Computed values

vacancy-compensated ZrO₂:La (space group Pca21, 6.25 at.% La on a cation basis, 1.56% of O sites empty, dopants filling neighboring cation planes ⊥ c in turn) (no applied stress or strain, modeled with a Zr₃₀La₂O₆₃ cell) was studied in HSE06 on r²SCAN+rVV10 geometries (remark: not checked against measurements), where its computed band gap E_g (counting any defect levels) equals 5.03 eV.

the 4-layer hexagonal (4H) form of BaTiO₃ (stress-free P21 structure) was studied in HSE06 on r²SCAN+rVV10 geometries (remark: not checked against measurements; the 4H hexagonal cell's phonons weren't tested), where its computed band gap E_g equals 3.61 eV.

wurtzite AlN with Hf on 4.17% of the cation sites and C on 4.17% of the anion sites (stress-free, one quasi-random Al46Hf2C2N46 cell, lowest unconstrained path found for polarization reversal in 48 formula units) was studied in HSE06 on r²SCAN+rVV10 geometries, where its computed band gap E_g (at the transition state) equals 4.62 eV.

Within HSE06 on r²SCAN+rVV10 geometries, HfO₂ in the P21/c phase with Ce/(total cations) = 12.5% and the dopants filling adjacent cation sheets one at a time perpendicular to the polar cell's a axis (no applied stress or strain, modeled with a Hf₂₈Ce₄O₆₄ cell) (remark: not checked against measurements) is found to have a computed band gap E_g (counting any defect levels) of 3.87 eV.

the nonpolar orthorhombic Pbcn polymorph of HfO₂ at an Ce cation fraction of 6.25% (epitaxially strained to the (111) plane of the polar phase at +2% biaxial strain, in its own lowest-energy orientation, single Hf₃₀Ce₂O₆₄ SQS) was studied in r²SCAN+rVV10 (remark: not checked against measurements), where its computed band gap E_g (counting any defect levels) equals 2.40 eV.

Within HSE06, polar orthorhombic (Pca21) HfO2 with Y on 12.5% of the cation sites, Ce on 6.25% of the cation sites and compensating vacancies on 3.12% of the O sites (stress-free, one quasi-random Hf26Y4Ce2O62 cell) (remark: not checked against measurements; the polar phase is strongly distorted) is found to have a computed band gap E_g (counting any defect levels) of 3.66 eV.

tetragonal (P42/nmc) Hf0.5Zr0.5O2 with Sc on 12.5% of the cation sites and compensating vacancies on 3.12% of the O sites (clamped to the polar phase's (111) plane at +2% biaxial strain, in its own lowest orientation, one quasi-random Hf14Zr14Sc4O62 cell) was studied in r2SCAN (remark: not checked against measurements; the tetragonal cell is distorted, and is tetragonal only on average), where its computed band gap E_g (counting any defect levels) equals 4.48 eV.

polar α-In₂Se₃-type monolayer Ga₂Se₃ covered with a monolayer of SnSe₂ ((1×1) on (1×1), polar sheet strained to be commensurate, its out-of-plane polarisation away from the SnSe₂ stacked on its six-fold coordinated side) was studied in HSE06 on r²SCAN+rVV10 geometries (remark: not checked against measurements), where its computed band gap E_g equals 1.48 eV.

monoclinic (P21/c) HfO2 with Mn on 6.25% of the cation sites and compensating vacancies on 3.12% of the O sites (stress-free, one quasi-random Hf30Mn2O62 cell) was studied in r2SCAN (remark: not checked against measurements), where its computed band gap E_g (counting any defect levels) equals 1.91 eV.

(Lu, Nb)-codoped t-ZrO₂ (P42/nmc) with dopants on 12.5% and 12.5% of cation sites, respectively (no applied stress, one SQS realization with cell contents Zr₂₄Lu₄Nb₄O₆₄) was studied in PBEsol (remark: not checked against measurements), where its computed band gap E_g (counting any defect levels) equals 3.14 eV.

Within HSE06 on r²SCAN+rVV10 geometries, AlN in the flat-layer P6_3/mmc-type hexagonal structure (planarity imposed), with Ca on 25% and Si on 25% of cation sites (no applied stress, one SQS realization with cell contents Al₂₄Ca₁₂Si₁₂N₄₈) (remark: this method missed its lab check) is found to have a computed band gap E_g (counting any defect levels) of 3.06 eV.

Within r²SCAN+rVV10, hafnium-doped rocksalt Al₀.₆₇Sc₀.₃₃N, dopant site fraction 12.5%, compensating cation-vacancy site fraction 4.17% (no applied stress, one SQS realization with cell contents Al₂₄Sc₁₆Hf₆N₄₈) (remark: the same calculation in HSE06 missed its lab check) is found to have a computed band gap E_g (counting any defect levels) of 0.73 eV.

Within LDA, HfO₂ in the monoclinic P21/c phase with cation-site fractions of 6.25% Y and 3.12% Ce and a compensating O-site vacancy fraction of 1.56% (no applied stress, one SQS realization with cell contents Hf₂₉Y₂CeO₆₃) (remark: not checked against measurements) is found to have a computed band gap E_g (counting any defect levels) of 1.83 eV.

C-doped monoclinic Hf₀.₅Zr₀.₅O₂ (P21/c) with 12.5% of cation sites substituted (no applied stress, one SQS realization with cell contents Hf₁₄Zr₁₄C₄O₆₄) was studied in HSE06 on r²SCAN+rVV10 geometries (remark: not checked against measurements), where its computed band gap E_g (counting any defect levels) equals 4.26 eV.

Within r2SCAN, tetragonal (P42/nmc) ZrO2 with Ga on 3.12% of the cation sites and Ta on 3.12% of the cation sites (stress-free, one quasi-random Zr30GaTaO64 cell) (remark: not checked against measurements) is found to have a computed band gap E_g (counting any defect levels) of 4.44 eV.

Within HSE06 on r²SCAN+rVV10 geometries, anatase TiO2 with 1 Be for Ti and 1 W for Ti in 8 formula units (lowest arrangement found, stress-free, space group P1) (remark: not checked against measurements) is found to have a computed band gap E_g of 3.70 eV.

Within HSE06 on r²SCAN+rVV10 geometries, polar orthorhombic (Pca21) Hf0.5Zr0.5O2 with Ni on 6.25% of the cation sites and compensating vacancies on 3.12% of the O sites (stress-free, one quasi-random Hf15Zr15Ni2O62 cell, uniform polarization reversal with oxygen crossing the cation planes, through Pbcm) is found to have a computed band gap E_g (at the transition state) of 4.13 eV.

Ce-doped antipolar orthorhombic Pbca ZrO₂ with 6.25% of the cation sites occupied by Ce (no applied stress, one SQS realization with cell contents Zr₃₀Ce₂O₆₄) was studied in HSE06 on r²SCAN+rVV10 geometries (remark: not checked against measurements), where its computed band gap E_g (counting any defect levels) equals 4.13 eV.

Within LDA, polar orthorhombic (Pca21) ZrO2 with Gd on 6.25% of the cation sites and compensating vacancies on 1.56% of the O sites ((001) film at +2% biaxial strain, one quasi-random Zr30Gd2O63 cell) (remark: not checked against measurements; 4f levels left out) is found to have a computed band gap E_g (counting any defect levels) of 3.42 eV.

12.5 cat% Al-doped t-HfO₂ (P42/nmc) with charge-compensating vacancies on 3.12% of the oxygen sites and dopants filling, one after another, neighboring cation layers normal to the polar-phase b axis (no applied stress or strain, modeled with a Hf₂₈Al₄O₆₂ cell) was studied in HSE06 (remark: not checked against measurements; the tetragonal cell is distorted, and is tetragonal only on average), where its computed band gap E_g (counting any defect levels) equals 5.89 eV.

Within HSE06 on r²SCAN+rVV10 geometries, perovskite-structured SrTiO₃ ((110) film, +0.5% epitaxial strain, P1 structure) (remark: not checked against measurements; its symmetry isn't settled) is found to have a computed band gap E_g of 3.49 eV.

Within HSE06 on r²SCAN+rVV10 geometries, the polar o-phase of ZrO₂ (space group Pca2_1) doped with Ta at 12.5% of cation sites and charge-balanced by vacancies on 3.12% of cation sites (no applied stress, one SQS realization with cell contents Zr₂₇Ta₄O₆₄) (remark: not checked against measurements) is found to have a computed band gap E_g (counting any defect levels) of 4.96 eV.

Within LDA, polar o-ZrO₂ with 6.25% of the cations replaced by Sc and 1.56% of the O sites left vacant as compensation (epitaxially strained to the (001) plane of the polar phase at -3% biaxial strain, in its own lowest-energy orientation, single Zr₃₀Sc₂O₆₃ SQS) (remark: not checked against measurements) is found to have a computed band gap E_g (counting any defect levels) of 3.39 eV.

Within LDA, AlN in the flat-layer P6_3/mmc-type hexagonal structure (planarity imposed), with Mg on 16.7% and V on 8.33% of cation sites (no applied stress, one SQS realization with cell contents Al₃₆Mg₈V₄N₄₈) (remark: the same calculation in HSE06 missed its lab check) is found to have a computed band gap E_g (counting any defect levels) of 0.06 eV.

AlN constrained to the flat-layered hexagonal structure with Sc (41.7% of total cations) progressively filling consecutive cation layers stacked along [0001] (no applied stress or strain, modeled with an Al₂₈Sc₂₀N₄₈ cell) was studied in HSE06 on r²SCAN+rVV10 geometries (remark: this method missed its lab check), where its computed band gap E_g (counting any defect levels) equals 3.14 eV.

polar orthorhombic (Pca21) HfO₂ with V on 6.25% of the cation sites and N on 3.12% of the anion sites (0 GPa, one Hf₃₀V₂O₆₂N₂ quasirandom supercell, spatially uniform +P to −P switching, cross-plane oxygen motion through Pbcm) was studied in HSE06 on r²SCAN+rVV10 geometries, where its computed band gap E_g (at the transition state) equals 3.78 eV.

Within HSE06, ZrO₂ in the monoclinic P21/c phase with cation-site fractions of 3.12% Ga and 3.12% Sc and a compensating O-site vacancy fraction of 1.56% (no applied stress, one SQS realization with cell contents Zr₃₀GaScO₆₃) (remark: not checked against measurements) is found to have a computed band gap E_g (counting any defect levels) of 5.18 eV.

wz-Al₀.₇₅Sc₀.₂₅N:Mg,Ti with 8.33% Mg and 8.33% Ti as percentages of all cation sites (no applied stress, one SQS realization with cell contents Al₂₈Sc₁₂Ti₄Mg₄N₄₈) was studied in LDA (remark: the same calculation in HSE06 missed its lab check), where its computed band gap E_g (counting any defect levels) equals 1.94 eV.

polar orthorhombic (Pca21) ZrO₂ with Ge on 6.25% of the cation sites ((001) film with ε_xx = ε_yy = +1% in the film plane, one Zr₃₀Ge₂O₆₄ SQS supercell, homogeneous reversal, former spacer layers carrying the polarization afterwards and former polar layers acting as spacers) was studied in HSE06 on r²SCAN+rVV10 geometries, where its computed band gap E_g (at the transition state) equals 5.71 eV.

Ge-doped wurtzite Al₀.₇₅Sc₀.₂₅N with Ge on 6.25% of cation sites and charge-compensating vacancies on 2.08% of cation sites (no applied stress, one SQS realization with cell contents Al₃₂Sc₁₂Ge₃N₄₈) was studied in HSE06 on r²SCAN+rVV10 geometries (remark: this method missed its lab check), where its computed band gap E_g (counting any defect levels) equals 3.87 eV.

Within G0W0@PBEsol on r²SCAN+rVV10 geometries, rocksalt MgO ((001) film at 0% biaxial strain, space group Fm-3m) (remark: not checked against measurements) is found to have a computed band gap E_g of 7.80 eV.

Within HSE06, oxygen-deficient monoclinic ZrO₂ (P21/c) with Y at a cation fraction of 12.5%, compensating vacancies at 3.12% of the oxygen positions and plane-by-plane dopant filling of contiguous cation planes normal to the polar cell's b axis (no applied stress or strain, modeled with a Zr₂₈Y₄O₆₂ cell) (remark: not checked against measurements) is found to have a computed band gap E_g (counting any defect levels) of 5.13 eV.